- SrCaPBr in P4/mmm, (110) surface, 12.3 Å film: SevenNet-l3i5 (machine-learned potential) surface energy 0.28 J/m^2
- CuPt-ordered Ga2PAs in R3m, (11-20)-oriented surface, t_film = 5.9 Å: MACE-MPA-0 (machine-learned potential) surface energy 0.64 J/m^2
- PdAuSn8 in C222, (010)-oriented surface, t_film = 11.6 Å: PET-OMAD-S (machine-learned potential) surface energy 0.39 J/m^2
- LiIrGa2 in Fm-3m, (110)-oriented surface, t_film = 6.4 Å: PET-OMat-S (machine-learned potential) surface energy 0.89 J/m^2
- eta2-AlCu, (010)-oriented surface, t_film = 6.0 Å: DFT-LDA surface energy 1.54 J/m^2
- MgZnO2 in R3m, (11-20)-oriented surface, t_film = 4.8 Å: DFT (PBE) (remark: doubtful: it includes the strain energy of another functional's geometry) surface energy 1.21 J/m^2
- Ru2NiSi6 in Immm, (100)-oriented surface, t_film = 3.9 Å: r2SCAN meta-GGA surface energy 1.36 J/m^2
- cubic boron antimonide, (110)-oriented surface, t_film = 7.5 Å: DFT (PBEsol) (remark: doubtful: it includes the strain energy of another functional's geometry) surface energy 1.36 J/m^2
- orthorhombic TiNiSi in Pnma, (010)-oriented surface, t_film = 3.6 Å: DFT-LDA (remark: doubtful: it includes the strain energy of another functional's geometry) surface energy 2.75 J/m^2
- omega-hafnium, (0001)-oriented surface, t_film = 10.1 Å: revPBE (remark: doubtful: it includes the strain energy of another functional's geometry) surface energy 1.57 J/m^2
- Ta2Nb2CN3 in C2/m, (010)-oriented surface, t_film = 7.5 Å: r2SCAN meta-GGA (remark: doubtful: it includes the strain energy of another functional's geometry) surface energy 2.95 J/m^2
- Ba2PCl in R-3m, (11-20)-oriented surface, t_film = 9.2 Å: DFT (PBEsol) surface energy 0.60 J/m^2
- HgZn3S4 in Cm, (010)-oriented surface, t_film = 3.9 Å: PBEsol+D3(BJ) (remark: doubtful: it includes the strain energy of another functional's geometry) surface energy 0.62 J/m^2
- PtCu5 in Cmmm, (010)-oriented surface, t_film = 16.1 Å: MACE-MPA-0 (machine-learned potential) surface energy 1.46 J/m^2
- L10 NiFe in P4/mmm, (110) surface, 8.7 Å film: PET-OMat-S (machine-learned potential) surface energy 2.49 J/m^2
- LiAgTe in F-43m, (110)-oriented surface, t_film = 4.6 Å: DFT (PBEsol) surface energy 0.27 J/m^2
- NiPt in R-3m, (11-20)-oriented surface, t_film = 9.3 Å: DFT-LDA surface energy 2.56 J/m^2
- chalcopyrite CuInS2 in I-42d, (110) surface, 7.8 Å film: DFT (PBEsol) surface energy 0.50 J/m^2
- TiCo6Ge6 in P6/mmm, (10-11)-oriented surface, t_film = 11.4 Å: DFT-LDA (remark: doubtful: it includes the strain energy of another functional's geometry) surface energy 1.97 J/m^2
- NbWSi4 in C2/m, (100) surface, 8.0 Å film: PET-MAD-S 1.6 (machine-learned potential) surface energy 2.02 J/m^2
- BaLi2GeS4 in I-42m, (100)-oriented surface, t_film = 13.4 Å: PET-OMAD-S (machine-learned potential) surface energy 0.44 J/m^2
- Lu4IrCuZn2 in R-3m, (10-10)-oriented surface, t_film = 6.9 Å: vdW-DF2 (remark: doubtful: it includes the strain energy of another functional's geometry) surface energy 1.26 J/m^2
- Al2BAs3 in P3m1, (11-20)-oriented surface, t_film = 7.6 Å: DFT (PBEsol) surface energy 0.63 J/m^2
- rocksalt tin telluride in Fm-3m, (001)-oriented surface, t_film = 9.4 Å: DFT-LDA (remark: doubtful: it includes the strain energy of another functional's geometry) surface energy 0.34 J/m^2